r2SCAN with HSE06 band edges gives Li on CdZnTe2(110) (remark: this method failed a lab check: a barrier's change between two contacts on one III–V crystal; this method failed a lab check: a barrier's change between two nitrides or other such compounds on Si or Ge) an n-type SBH of -0.287 eV and a p-type SBH of 1.76 eV.
r2SCAN+rVV10 with HSE06 band edges predicts that titanium nitride (100) on top of lead zirconate (011), lattice match 2 (remark: this method failed a lab check: a barrier's change between two metals on one substrate) has an n-type SBH of 0.407 eV and a p-type SBH of 3.13 eV.
r2SCAN+rVV10 with HSE06 band edges gives Zr2InN (0001) on top of zinc selenide (110) (remark: this method failed a lab check: a barrier's change between two metals on one substrate) an n-type SBH of 0.138 eV and a p-type SBH of 2.20 eV.
r2SCAN+rVV10 with HSE06 band edges predicts that gold (111) on top of barium aluminate (0001) (remark: this method failed a lab check: a barrier's change between two metals on one substrate) has an n-type SBH of 2.86 eV and a p-type SBH of 2.77 eV.
r2SCAN+rVV10 with HSE06 band edges gives Cu2SnTe3 (010) on top of calcium cyanamide (01-12) (remark: this method failed a lab check: a barrier's change between two metals on one substrate) an n-type SBH of 3.53 eV and a p-type SBH of 1.32 eV.
r2SCAN with HSE06 band edges gives Y3Si5 on CdS(10-10) (remark: this method failed a lab check: a barrier's change between two contacts on one III–V crystal; this method failed a lab check: a barrier's change between two nitrides or other such compounds on Si or Ge) an n-type SBH of -0.0830 eV and a p-type SBH of 2.25 eV.
r2SCAN+rVV10 with HSE06 band edges gives TiRe (100) on top of zinc indium telluride (001), lattice match 2 (remark: this method failed a lab check: a barrier's change between two metals on one substrate) an n-type SBH of 0.820 eV and a p-type SBH of 0.626 eV.
r2SCAN+rVV10 with HSE06 band edges gives nickel monosilicide (001) on top of zirconium germanate (001) (remark: this method failed a lab check: a barrier's change between two metals on one substrate) an n-type SBH of 0.998 eV and a p-type SBH of 4.82 eV.